Calculated properties

r²SCAN predicts that the neutral Ga vacancy (V_Ga) in monoclinic Ga2Si2O7 [#15] (in the gallium-rich limit) has a formation energy of 10.81 eV. r²SCAN predicts that the neutral Sc vacancy (Vac_Sc) in monoclinic Sc2V3O8 [#12] (in the scandium-rich limit) has a formation energy of 7.72 eV. r2SCAN+rVV10 gives the neutral In vacancy (V_In) in tetragonal In4SbS3 [#139] (in the indium-rich limit) a formation energy of 0.09 eV. r²SCAN predicts that the neutral In vacancy (V_In) in hexagonal Sc2InSe [#194] (in the indium-rich limit) has a formation energy of 2.60 eV. HSE gives a neutral O vacancy in cristobalite-type BAsO4 [I-4] (O-rich) a formation energy of 2.67 eV. r2SCAN+rVV10 gives the neutral Se vacancy (V_Se) in spinel La2CdSe4 (in the selenium-rich limit) a formation energy of 2.90 eV. r²SCAN predicts that a neutral S vacancy in CaMgS2 [R-3m] (S-rich) has a formation energy of 5.11 eV. r²SCAN gives the neutral N vacancy (V_N) in orthorhombic CdIn2GeN4 [#31] (in the nitrogen-rich limit) a formation energy of 1.06 eV. HSE gives a neutral O vacancy in CsAsTeO6 [P312] (O-rich) a formation energy of 2.03 eV. r2SCAN+U gives the neutral Ti vacancy (V_Ti) in rhombohedral ZnMnTi2O6 [#146] (in the titanium-rich limit) a formation energy of 9.49 eV. HSE gives the neutral O vacancy (V_O) in O3-NaScO2 (in the oxygen-rich limit) a formation energy of 6.84 eV. r2SCAN+rVV10 gives the neutral Se vacancy (V_Se) in monoclinic Ba2SiSe4 [#11] (in the selenium-rich limit) a formation energy of 2.61 eV. r2SCAN+rVV10 predicts that a neutral Zn vacancy in Sr2Zn2As3 [C2/m] (Zn-rich) has a formation energy of 1.07 eV.